At the RPBE on rescaled PBEsol geometries level, a kink in the step along [011] on the (100) surface of Ni (Fm-3m) (unreconstructed, from the vicinal (11 -2 1) surface with kinks 7.3 Å apart and terraces 9.0 Å wide) (remark: the same calculation in r2SCAN+rVV10 missed its lab check) shows a mean distance between thermal kinks (estimated at 25 °C for independent kinks) of 46 nm.
At the r²SCAN level, diffusion of the interstitial H along the coincidence interface of IrAl(110) with O-terminated α-quartz SiO2(0001) (periodic interface cell with 10:6 surface cells, 0° between the lattices, SiO2 strain 1.4% × -0.6%) (remark: this method missed its lab check; an idealized interface) shows a migration barrier (along [001]) of 1.34 eV, a migration barrier (along [1-10]) of 1.00 eV, a migration barrier in the easiest direction minus the bulk's of 0.43 eV and a migration barrier in the easiest direction minus the bulk's, plus the segregation energy of -2.29 eV.
At the r²SCAN level, Te on Si's site near the interface of pseudomorphic Si0.75Ge0.25 on Si(001) (2.1 Å into the Si0.75Ge0.25 from interface 1, at a site bonded to 4 Si) (remark: one site in one model; shallow levels aren't counted; includes a wider rearrangement of the stack) shows a stable charge with the Fermi level at the VBM of Si0.75Ge0.25 of 2 e and a stable charge with the Fermi level at the CBM of Si0.75Ge0.25 of 0.00 e.
At the r2SCAN+rVV10 level, a loss peak (mostly the umbrella of CH3 bonded to C) in the infrared difference spectrum (after less before, reacting groups only, field normal to the surface, 20 cm-1 line width) of the step ZnEt* → Zn* + Et* (earlier: ZnEt2 dissociates at its bond to Et) on bare Ru(0001) (1.0 nm² cell) (remark: not checked against measurements; the product may have lower forms) shows an infrared intensity lost (per cell, as that of one line of the same height) of 3.1 km/mol.
According to transition-state theory with Eckart tunneling on PBE0-D3(BJ)//ωB97X-D3(BJ), the gas-phase abstraction MoHCp(CO)3 + Cl → MoCp(CO)3 + HCl (remark: not checked against measurements; in ωB97M-V at 300 °C it's limited by collisions, so only an upper bound; overstated, as the saddle lies below the reactants) has a log10 of the rate constant in cm³ molecule⁻¹ s⁻¹ (100 °C, high-pressure limit) of -9.4, a log10 of the rate constant in cm³ molecule⁻¹ s⁻¹ (200 °C, high-pressure limit) of -9.4, a log10 of the rate constant in cm³ molecule⁻¹ s⁻¹ (300 °C, high-pressure limit) of -9.3 and a log10 of the rate constant in cm³ molecule⁻¹ s⁻¹ (400 °C, high-pressure limit) of -9.3.
At the HSE06 level, Ag_{Al} in aluminum nitride (charge +1, spin 3/2, about C3v symmetry, nucleus: N with 4 Al at 1.88 to 1.89 Å, 4.78 Å from the atom with the most spin, mean of 3 alike) shows a principal ¹⁴N hyperfine value (smallest in size) of 0.21 MHz, a principal ¹⁴N hyperfine value (middle in size) of 0.23 MHz, a principal ¹⁴N hyperfine value (largest in size) of 1.75 MHz and a core-polarization part of the isotropic ¹⁴N hyperfine coupling of -0.46 MHz.
At the r2SCAN+rVV10 level, polar orthorhombic ZrO2 with Sn substituting for 6.25% of the cations (Zr30Sn2O64 SQS supercell, one configuration, matched to the polar phase's (001) plane at -2% biaxial strain, own lowest-energy orientation) (remark: not checked against measurements) shows a shortest edge of the pseudocubic cell of 4.956 Å, a middle edge of the pseudocubic cell of 5.170 Å and a longest edge of the pseudocubic cell of 5.294 Å.
According to G0W0 from r2SCAN + r2SCAN relaxation energies, Rh_{Y} in YAG (YAG) (remark: less sure for a partly filled d or f shell; the host's gap may be too narrow; not converged with the cell's size; not checked against measurements) has a transition level above valence band (+2/+1) of 1.25 eV.
At the HSE06 level, the Ge_{Si}–Ga_{Si} complex in quartz (silica) (P3221) (charge +1, spin 1, about C1 symmetry, nucleus: O with 1 Si at 1.61 Å and 1 Ga at 1.74 Å, 2.82 Å from the atom with the most spin) shows a net p spin on the atom (in its PAW sphere) of 0.070 electrons.
At the r2SCAN-D4//rev-vdW-DF2 level, solid Er(C14H26NO2)3 (C14H26NO2 has SMILES COCCN=C(C=C([O-])C(C)(C)C)C(C)(C)C) (molecular crystal, space group P21/c, Z = 4 in the primitive cell) (remark: the same calculation in rev-vdW-DF2 missed its lab check on differences between like compounds) shows a static sublimation energy (no vibrations) of 159.8 kJ/mol, a sublimation enthalpy at 298 K (estimated as the static energy minus 2RT) of 154.9 kJ/mol and a D4 dispersion part of the static sublimation energy of 125.0 kJ/mol.
At the r2SCAN molecular dynamics level, one impact of a neutral 25 eV H atom on initially bare Si(100), with buckled dimers (p(2×2)), after adding 13.5 F per nm² (incident along the normal, aimed at a point 0.1 Å from the highest Si atom, on a line that passes 1.30 Å from F 0.8 Å above the top and 1.50 Å from F 0.6 Å above the top, slab at 0 K, depths below the host's highest atom, negative above it) (remark: the pseudopotentials make the closest collision's repulsion too low; one trajectory, not a mean) shows a kinetic energy of the projectile (at 0.1 fs) of 25.02 eV, a kinetic energy of the projectile (at 1 fs) of 24.99 eV, a kinetic energy of the projectile (at 2 fs) of 24.71 eV, a kinetic energy of the projectile (at 2.9 fs) of 23.44 eV, a kinetic energy of the projectile (at 4 fs) of 9.04 eV and a kinetic energy of the projectile (at 4.5 fs) of 0.12 eV.
According to r2SCAN with semicore states, an O atom (bonded to 3 Zn at 1.91 to 1.95 Å) in non-crystalline In-Zn oxide of metal composition In:Zn = 1:1 (defect-free quenched configuration #5) (remark: such values missed their lab check; a learned potential made the glass) has a quadrupole coupling C_Q of ¹⁷O of -3.84 MHz.
At the harmonic transition-state theory on r2SCAN+rVV10//rev-vdW-DF2 level, the reaction Sc(N(CH3)2)3* → Sc(CH3NCH2)(N(CH3)2)2* + H* on Sc/Si-terminated ScSi(010) (axes c < a < b) (remark: the same calculation in rev-vdW-DF2 missed its lab check on barriers; the barrier may be too low, as DFT didn't follow the whole path) shows a log10 of the forward rate constant in s⁻¹ (200 °C) of 5.4, a log10 of the forward rate constant in s⁻¹ (300 °C) of 6.6, a log10 of the forward rate constant in s⁻¹ (400 °C) of 7.5, a log10 of the backward rate constant in s⁻¹ (300 °C, per site at unit coverages) of 0.1 and a log10 of the reaction probability per collision from the gas (300 °C) of 0.0.
According to BEEF-vdW on rev-vdW-DF2 geometries, an ordered monolayer of the amine C4H11N (R-NH2 → RNH2*, R = butyl) on pristine (100) face of TiC (remark: not checked against measurements; a small difference, which magnifies errors) has a reaction energy per added molecule (on going from 3.57 to 4.29 per nm², negative if favourable) of -0.6 eV and a reaction energy per added molecule (on going from 4.29 to 5.36 per nm², negative if favourable) of -0.6 eV.
According to HSE06, the V_{As}–Si_{As} complex in gallium arsenide (spin magnetic moments of 1 and 0 μB in charge states +1 and 0, respectively) (remark: one charge is never the lowest (negative U); such energies were too low in their lab check) has a vertical emission energy if radiative (electron capture at charge +1) of 0.59 eV and a vertical photoionization energy (hole release from charge +1) of 0.76 eV.
At the HSE06 level, the P_{Si}–F_{O} complex in zirconium silicate (I41/amd) (charge -1, spin 1/2, about C1 symmetry, nucleus: Si with 4 O at 1.60 to 1.63 Å, 3.65 Å from the atom with the most spin) (remark: this charge is never the stable one; the isotropic part lacks core polarization) shows an isotropic ²⁹Si hyperfine coupling a of -10.2 MHz and an axial ²⁹Si hyperfine coupling b (A∥ = a + 2b) of -0.55 MHz.
At the r2SCAN with a full core hole level, an O atom (neighbours Zn at 1.88 Å (which has 3 O), Zn at 1.99 Å (4 O), In at 2.22 Å (5 O), In at 2.39 Å (6 O); 2.98 Å from the defect) at an O vacancy (charge +2; the missing O was bonded to 1 Ga and 2 Zn; nearest metals Zn at 2.1 Å, Zn at 2.3 Å, Ga at 2.9 Å, Zn at 3.1 Å and Zn at 3.2 Å) in In-Ga-Zn oxide (amorphous, 1:1:4 metal atomic ratio) (spectral broadening 1 eV, measured ZnO peak used as the energy calibration standard) (remark: not checked against measurements; a learned potential made the glass) shows a peak cross-section of the O K-edge absorption (1st of 3 peaks) of 1.18 Mb, a peak cross-section of the O K-edge absorption (2nd of 3 peaks) of 0.76 Mb and a peak cross-section of the O K-edge absorption (3rd of 3 peaks) of 0.37 Mb.
According to PBEsol on rescaled r2SCAN geometries, the bound C–vacancy pair, with the vacancy on the O site, in ruthenium dioxide (P42/mnm) (remark: not checked against measurements; run without spin, though r2SCAN would give the crystal moments) has a log10 of the vacancies per host atom needed to trap half of the C (100 °C) of -42.6, a log10 of the vacancies per host atom needed to trap half of the C (400 °C) of -23.8 and a log10 of the vacancies per host atom needed to trap half of the C (800 °C) of -15.1.
According to GGA-PBEsol, polar o-HfO2 with 12.5% of the cations replaced by Ho and 3.12% of the O sites left vacant as compensation (mechanically free, single SQS configuration Hf28Ho4O62, uniform polarization flip, spacer layers turn polar and polar layers turn into spacers) (remark: the same calculation in r2SCAN+rVV10 missed its lab check; real films switch at far lower fields) has an intrinsic coercive field from the path's steepest slope (forward) of 8.9 MV/cm and an intrinsic coercive field from the path's steepest slope (backward) of 3.2 MV/cm.
According to HISS, Nb_{In} in indium phosphide (spin magnetic moments of 1 and 2 μB in charge states +1 and 0, respectively) (remark: such barriers missed their lab check, and real ones can be far lower) has a classical capture barrier from the configuration-coordinate curves (electron capture at charge +1) of 1.37 eV, a Marcus capture barrier (electron capture at charge +1) of 1.23 eV and a Marcus capture barrier (hole capture at charge 0) of 0.30 eV.
At the LAK on r2SCAN geometries level, a Ga atom (bonded to 4 O; 3.04 Å from the defect) at interstitial H (charge -1; as a hydroxyl; nearest metals Ga at 2.3 Å, Zn at 2.4 Å, Zn at 2.6 Å, Zn at 2.7 Å and Zn at 2.9 Å) in amorphous Ga-Zn oxide (Ga:Zn = 1:1) (remark: such values missed their lab check; a learned potential made the glass; metals trap two of the electrons) shows a quadrupole coupling C_Q of ⁷¹Ga of 19.9 MHz.
According to PBEsol on HSE06 geometries, interstitial H (charge -1; 8.9 Å into the Si from the interface; nearest its centre are H at 0.0 Å, Si at 1.7 Å and Si at 2.5 Å) in a stack of SiO2/Si(001) interface (remark: atoms' shifts narrowly missed their lab check; one small model of the interface) has an initial-state Si 2p binding-energy shift caused by the defect (one atom 1.7 Å from the defect's centre) of -0.46 eV, an initial-state Si 2p binding-energy shift caused by the defect (mean over 3 atoms 2.5 Å from the defect's centre) of -0.35 eV, an initial-state Si 2p binding-energy shift caused by the defect (mean over 3 atoms 2.6 Å from the defect's centre) of -0.46 eV, an initial-state Si 2p binding-energy shift caused by the defect (mean over 3 atoms 2.9 Å from the defect's centre) of -0.29 eV, an initial-state Si 2p binding-energy shift caused by the defect (one atom 4.2 Å from the defect's centre) of -0.56 eV and an initial-state Si 2p binding-energy shift caused by the defect (one atom 4.3 Å from the defect's centre) of -0.28 eV.
According to r2SCAN+rVV10, the reaction C-H* + ZnEt2 → C-ZnEt* + C2H6 (ligand exchange on a hydrogen-ended surface) on 1 ML H on diamond(111) (one H per topmost C atom) (lateral cell area of 0.88 nm²) (remark: not checked against measurements) has an activation barrier (from the adsorbed state) of 2.62 eV, a transition-state energy (relative to the separated reactants) of 2.15 eV, a reverse barrier (from the adsorbed products) of 2.63 eV and an overall barrier (largest rise from any state to a later one, desorption included) of 2.62 eV.
At the ωB97X-D3(BJ) level, the protonolysis reaction Hf(CH3O)(OH)3(g) + H2O(g) → Hf(OH)4(g) + CH3OH(g) shows a reaction entropy at 298 K and 1 bar of 4.3 J/(mol K) and a zero-point contribution to the reaction enthalpy of 2.1 kJ/mol.
At the transition-state theory on r2SCAN+rVV10 with PBEsol's prefactor level, a lone Pt adatom at a square-microfaceted A step on Pd(111) (remark: this method missed its lab check on barriers; the adatom is metastable, as it's lower once it enters or rearranges the surface; the slab's magnetism may be an artefact) shows a rate per path of hopping along the step's foot (25 °C) of 250 s⁻¹, a rate per path of hopping along the step's foot (100 °C) of 26000 s⁻¹, a rate per path of hopping along the step's foot (250 °C) of 5.2e+06 s⁻¹ and a rate per path of hopping along the step's foot (400 °C) of 9.9e+07 s⁻¹.
According to DD-PBE0 on HSE06 geometries, Ir_{i} in monoclinic hafnium oxide (charge +2, spin 1/2, about Ci symmetry, nucleus: Hf with 7 O at 2.04 to 2.25 Å and 1 Ir at 2.58 Å, 2.58 Å from the atom with the most spin, mean of 2 alike) has a net spin on the atom (in its Voronoi cell) of -0.004 electrons.
According to r²SCAN, Re_{Si} in molybdenum disilicide (I4/mmm) (chemical potentials bounded by the elemental phases or spontaneous vacancy formation, competing compounds not considered) (remark: not checked against measurements; may not be converged with the cell's size) has a solution energy (Mo-rich, Re from bulk Re) of 3.37 eV and a solution energy (Si-rich, Re from bulk Re) of 4.08 eV.
At the rev-vdW-DF2 level, an ordered monolayer of the thiol C11H24OS (R-SH → RS* + H*, R = 11-hydroxyundecyl, H* on a surface anion) on rutile SnO2, clean (110) surface (1-molecule cell, 2.33 molecules/nm²) (remark: not checked against measurements; sensitive to the slab's thickness) shows a reaction energy per molecule (from the uncoated surface and the gas, negative if favourable) of -2.83 eV and a reaction energy per area (from the uncoated surface and the gas, negative if favourable) of -6.6 eV/nm².
At the rev-vdW-DF2 level, the band of the Rh-C stretch of CH3 bonded to Al and Rh (one mode per cell) at the reacting site before the step Cl* + AlMe2* → AlMe2Cl (earlier: AlMe2Cl monomer dissociates at its bond to Cl) on bare Rh(111) (1.0 nm² cell) shows a mean length of the stretching bonds of 2.154 Å.
According to PBE0-D3(BJ)//ωB97X-D3(BJ), the gas-phase ion-pair formation e⁻ + GaMe(NMe2)2 → GaMe(NMe2)⁻ + NMe2⁺ (rearranged) + e⁻ (remark: not checked against measurements) has a thermochemical threshold energy at 0 K of 7.75 eV.
At the r²SCAN level, 4H-SiC (space group P6₃mc) in which Ti replaces 6.25% of the C atoms (3.0×10²¹ cm⁻³) (periodic array of neutral dopants, site beside 4 Si (quasi-cubic), at the undoped r2SCAN lattice, site symmetry m) (remark: not checked against measurements; the structure may be peculiar to so small a cell) shows a lattice strain along c if the cell were freed of 2.451 %, a lattice strain perpendicular to c if the cell were freed of 0.830 %, a linear lattice strain per dopant density of 4.53 Å³ and a theoretical change in the band gap from the dopants' lattice strain alone of -0.080 eV.
At the r²SCAN level, an In atom (bonded to 6 O; 2.86 Å from the defect) at interstitial H (charge -1; as a hydroxyl; nearest metals Ga at 2.3 Å, Ga at 2.3 Å, Ga at 2.7 Å, In at 2.8 Å and In at 2.9 Å) in In-Ga-Zn oxide (amorphous, 2:3:1 metal atomic ratio) (remark: not checked against measurements; a learned potential made the glass; metals trap two of the electrons, and in HSE06 such forms are almost never as stable as charge +1; without the cell's charged background, about 0.2 eV higher per unit of positive charge; with the core hole its sign may differ) shows an initial-state In 1s binding-energy shift (relative to its element's mean in the defect-free film) of 0.04 eV and an initial-state In 1s binding-energy shift (relative to the same atom without the defect) of 0.27 eV.